Calculated properties

crystal	symmetry	case	theory	remark	result
isolated neutral He–Cu atom pair	-	lowest electronic state found, relative to the separate atoms	scalar-relativistic LDA	not checked against measurements	interaction energy (0.25 Å apart) 773.9 eV; interaction energy (0.3 Å apart) 497.7 eV; interaction energy (0.35 Å apart) 333.2 eV; interaction energy (0.4 Å apart) 231.3 eV; interaction energy (0.45 Å apart) 165.8 eV; interaction energy (0.5 Å apart) 122.0 eV
m-phase HfO2 (P21/c) with a silicon content of 6.25% of all cations	-	clamped to the polar phase's (001) plane at -2% biaxial strain, in its own lowest orientation, one quasi-random Hf30Si2O64 cell	r²SCAN	not checked against measurements	theoretical band gap (counting any defect levels) 4.4 eV
reaction of [Ru(H2O)6]³⁺ with C6H5O⁻ in water to give [Ru(C6H5O)(H2O)5]²⁺ and H2O	-	ligand, in any protonation state: phenolate	PBE0-D3(BJ)/SMD//B3LYP-D4 with 12 explicit outer waters	the same calculation in ωB97M-V/SMD missed its lab check; the method's mean absolute error on like measurements is 2.2 log units	log10 of the binding constant at 25 °C 10.0
4L WS2 (AbA/BcB/CbC/BcB)	-	sites lettered from the bottom, anions in capitals	HSE06 on r2SCAN+rVV10 geometries	not checked against measurements	theoretical band gap 1.7 eV
amorphous HfO2 with 6.7 OH/nm²	-	TiCl4 adsorbed, 1.19 nm² cell	optB88-vdW//r2SCAN+rVV10	not checked against measurements; includes a surface proton's move; one patch of a glass that a learned potential made; the adsorbed molecule has a nearly broken bond	molecular adsorption energy (negative if bound) -1.94 eV
Pca2_1 Hf0.5Zr0.5O2 (001) slab in vacuum (6 cation layers)	-	polar axis c, Hf and Zr in alternate planes, 1×2 cell, with 1 × (OH⁻ added on the positive face and H⁺ added on the negative face) per 53 Å² cell	r2SCAN+rVV10	not checked against measurements	mean bond length of OH bound to 2 cations (at the polarization's negative face) 2.19 Å; mean Bader charge of OH bound to 2 cations (at the polarization's negative face) -0.70 e
the gas-phase reaction TeI → Te + I	-	-	ωB97M(2)//PBE0-D3(BJ)	spin-orbit coupling is treated only roughly	bond dissociation enthalpy at 298 K 178.0 kJ/mol
β-silicon nitride	-	interstitial C atom (C_i), charge 0, spin 1, about Cs symmetry, nucleus: N with 3 Si at 1.71 to 1.73 Å, 3.92 Å from the atom with the most spin	HSE06	-	isotropic ¹⁴N hyperfine coupling a 2.48 MHz; axial ¹⁴N hyperfine coupling b (A∥ = a + 2b) 0.44 MHz; quadrupole coupling eQVzz/h of ¹⁴N -2.37 MHz; field-gradient asymmetry η 0.07; net spin on the atom (in its Voronoi cell) 0.015 electrons; net s spin on the atom (in its PAW sphere) 0.002 electrons
ruthenium aluminide	Pm-3m	(3 3 -1) face, unreconstructed, vicinal to (110), lowest-energy edge termination in PBEsol at midway chemical potentials, whose least coordinated atom is Al with 7 neighbours, with 0.5 more Al atoms per period than the crystal and its terraces would have	RPBE on rescaled PBEsol geometries	not checked against measurements	surface energy (chemical potentials midway between the pure elements' limits) 2.1 J/m2
the gas-phase dissociative ionization e⁻ + ReO2(OMe) → ReO(OMe)⁺ + O + 2 e⁻	-	-	CCSD(T)//ωB97X-D3(BJ)	not checked against measurements; some of this molecule's thresholds have a large triples correction	thermochemical threshold energy at 0 K 15.01 eV
surface monovacancy on fcc Cu(110)	-	ideal cut	r²SCAN	not checked against measurements	formation energy (against the bulk) 0.34 eV
the gas-phase dissociative electron attachment e⁻ + SiCl2(OSiMe3) → SiCl(OSiMe3)⁻ + Cl	-	-	r2SCAN-D4//ωB97X-D3(BJ)	not checked against measurements	thermochemical threshold energy at 0 K 2.41 eV
gas-phase conversion of HfI4 to Hf(CH3O)I3 via protonolysis by CH3OH with release of HI	-	-	ωB97M-V//ωB97X-D3(BJ)	this method missed its lab check on transition metals' reaction enthalpies	reaction enthalpy at 298 K -31.3 kJ/mol; Gibbs energy of reaction at 100 °C and 1 bar -32.9 kJ/mol; Gibbs energy of reaction at 200 °C and 1 bar -33.1 kJ/mol; Gibbs energy of reaction at 300 °C and 1 bar -33.4 kJ/mol; Gibbs energy of reaction at 400 °C and 1 bar -33.7 kJ/mol
rock salt titanium monocarbide	Fm-3m	Sb at the Ti position (Sb_Ti)	PBEsol	not checked against measurements	relaxation volume 6.0 Å³; slope of the formation energy with tensile biaxial strain in the (001) plane -157 meV/%; slope of the formation energy with tensile strain under uniaxial stress along [100] -64 meV/%
(101) surface of α-cristobalite SiO2 with a single-silanol density of 4.9 nm⁻²	-	In atom (in C6H20InN3; bonded to 3 N, and to 2 O of the surface) of reacted In(NMe2)3 (turned into C6H20InN3 (with H2 from the slab, on O)), coverage 0.61 per nm²	r2SCAN ΔSCF on r2SCAN+rVV10 geometries	its lab check passed, but had no case like this; its calibration, in a metal, may not carry over; other products may be lower	core-level In 3d5/2 binding energy (from the vacuum level of the adsorbate-free surface, calibrated to one measured line) 450.68 eV
silicon-doped Hf0.5Zr0.5O2, antipolar orthorhombic phase (Pbca), dopant concentration 6.25% of cation sites	-	clamped to the polar phase's (111) plane at -1% biaxial strain, in its own lowest orientation, one quasi-random Hf15Zr15Si2O64 cell	r2SCAN+rVV10	not checked against measurements	shortest edge of the pseudocubic cell 4.992 Å; middle edge of the pseudocubic cell 5.037 Å; longest edge of the pseudocubic cell 5.204 Å
cubic Y2O3	Ia-3	interstitial P, with the pure elements as reservoirs	HSE06	a lower state may be missing; not checked against measurements	formation energy with Fermi level in mid gap 2.43 eV; most stable charge with Fermi level in mid gap 3 e; formation energy with Fermi level at valence band top (charge +3) -6.05 eV; formation energy with Fermi level at valence band top (charge +1) 0.48 eV; formation energy with Fermi level at valence band top (charge -1) 7.94 eV; formation energy with Fermi level at valence band top (charge -3) 16.16 eV
nickel disilicide	Fm-3m	free-standing (111) nanofilm (thickness 1.55 nm), 15 atomic layers, both faces Si-terminated and cut 0.78 Å above the next Ni layer	r²SCAN	not checked against measurements	excess energy over the bulk crystal (0 K) 0.119 eV/atom; excess energy per nominal surface area (0 K) 1.14 J/m²
wurtzite AlN with Zn on 25% of the cation sites and Si on 25% of the cation sites	-	stress-free, one quasi-random Al24Zn12Si12N48 cell	r2SCAN+rVV10	-	mean Bader charge of Al 2.50 e; mean Bader charge of Zn 1.12 e; mean Bader charge of Si 3.15 e; mean Bader charge of N -2.32 e
adsorbed PO on Si-terminated TaSi2(10-12)	-	-	RPBE//rev-vdW-DF2	the same calculation in rev-vdW-DF2 missed its lab check; some starts fell apart, so it may be short-lived	formation energy (against H2O(g), PH3(g) and H2(g)) -0.50 eV
Ti(CH3)Cl2* → TiCl2* + CH3* on the Si-terminated C49-TiSi2(021) surface (a < c < b)	-	-	RPBE//rev-vdW-DF2	this method puts whole depositions too far uphill; the surface itself rearranges	reaction energy (each species adsorbed separately) -0.91 eV
oxidative reaction of the HO2⁻ ion with the Ge–Ge linkage of GeH(GeH3)F–GeH3 (a molecular model of germanium) in aqueous medium	-	3 further explicit waters, etchant at 1 mol/L, multistep oxidation	r2SCAN-D4/SMD//B3LYP-D4	this method missed its lab check; ωB97M-V's barriers for Ge and SiGe are far above those from measured etch rates	Gibbs energy barrier at 25 °C (largest rise from the reactants or any minimum reached first) 38.9 kJ/mol; log10 of the Eyring rate per bond in s⁻¹ (25 °C, 1 mol/L of etchant) 6.0
amorphous Al2O3 with 7.2 OH/nm²	-	reaction O-H* + MoCl5 → O-MoCl4* + HCl at a full inhibitor layer of methanesulfonic acid (bound by MeSO3H + OH* → CH3SO3* + H2O; 3.6 per nm²), less one molecule per cell,, 1.11 nm² cell, gas at 10 Pa	transition-state theory on HSE06-D3(BJ)//r2SCAN+rVV10	not checked against measurements; one patch of a glass that a learned potential made; the slab has a lower form; with estimated vibrations	log10 of the net rate per site in s⁻¹, ignoring competing reactions (250 °C) 3.0; log10 of the net rate per site in s⁻¹, ignoring competing reactions (400 °C) 2.3; log10 of the net rate per site in s⁻¹, ignoring competing reactions (550 °C) 1.8
amorphous InGaZnO4	-	O atom (bonded to 3 In and 1 Ga; 2.92 Å from the defect) at an O vacancy (charge 0; the missing O was bonded to 3 In and 1 Ga; nearest metals Ga at 1.8 Å, In at 2.0 Å, In at 2.3 Å, In at 2.6 Å and Ga at 3.6 Å)	LAK on r2SCAN geometries	such values missed their lab check; a learned potential made the glass; it may ionize in a larger cell	quadrupole coupling C_Q of ¹⁷O -2.82 MHz
atomic fluorine on the bare Ti(0001) surface	-	coverage 0.84 per nm²	RPBE	the same calculation in r2SCAN+rVV10 missed its lab check; the slab's magnetism is unchecked	adsorption energy (negative if bound) -6.13 eV; adsorption energy (against half a free F2 molecule) -5.15 eV
parallel H-MoTe2 bilayer switching from AbA BcB to AbA CaC stacking by interlayer sliding	-	sites lettered from the bottom, anions in capitals	rev-vdW-DF2	not checked against measurements; sensitive to the choice of valence shells	interlayer binding energy 22.60 meV/Å²; sliding barrier 22.48 meV per unit cell; sliding barrier per area 2.092 meV/Å²; peak interlayer shear stress 523 MPa
fcc Rh(111) with 8.0 O atoms per nm², deposited at random and annealed	-	mean of 2 samples, 100 Å² surface cell	r²SCAN	not checked against measurements	fraction of reflected electrons that keep their in-plane wavevector 0.20; fraction of electrons reflected into another band 0.54
zinc-blende InP	F-43m	Mn on In's site, charge -1, 5 unpaired electrons, no free-carrier scattering, 1e20 defects/cm³	r2SCAN + T-matrix and Boltzmann transport	this method missed its lab check on dopants that give free carriers; the defect's scattering is probably a little low; leaves out scattering by the defect's spin or reorientation; the change in the bonds probably reaches beyond the atoms calculated	lattice thermal conductivity at 200 K 52.0 W/(m K); lattice thermal conductivity at 400 K 27.8 W/(m K); lattice thermal conductivity at 600 K 18.0 W/(m K)
single Ru adatom on Co_1ML/Ru(0001) (pseudomorphic)	-	-	PBEsol	the adatom is metastable, as it's lower once it enters or rearranges the surface; it's partly embedded in the top layer; functionals disagree on its spin; the added element's arrangement is assumed	distance to the nearest Co atom (at its lowest site) 2.21 Å; height above the clean surface's outermost atom (at its lowest site) 0.78 Å; Bader charge (at its lowest site) -0.14 e; magnitude of its Hirshfeld spin moment (at its lowest site) 0.48 μB
bare W(110) surface	-	surface W atom (bonded to 10 W, and to S of the adsorbate; level with the adsorbate-free surface's top heavy atom) beside reacted MeSO3H (split into CH3O2S (on W) and OH (on W)), coverage 0.88 per nm²	RPBE ΔSCF on r2SCAN+rVV10 geometries	its lab check passed, but had no case like this; other products may be lower	core-level W 4f7/2 binding energy (from the Fermi level, calibrated to one measured line) 30.93 eV; core-level W 4f7/2 binding-energy shift (relative to the substrate's own line) -0.46 eV
180° domain wall on the (110) plane in tetragonal KNbO3	-	at -1% biaxial strain across the polar axis	HSE06 on r2SCAN+rVV10 geometries	not checked against measurements	theoretical band gap (of a single domain, on the supercell's k-mesh) 3.0 eV; theoretical band gap (with the walls, on the supercell's k-mesh) 3.0 eV; valence band edge relative to a single domain's 0.00 eV; conduction band edge relative to a single domain's -0.01 eV
germanium	-	interstitial Si atom (Si_i), neutral	PBEsol	from a small supercell, whose images affect the defect strongly	distance from Si to Ge (the nearest Ge) 2.41 Å; distance from Si to Ge (the 2nd nearest Ge) 2.56 Å; distance from Si to Ge (the 3rd to 4th nearest Ge) 2.59 Å; distance from Si to Ge (the 5th to 7th nearest Ge) 2.97 Å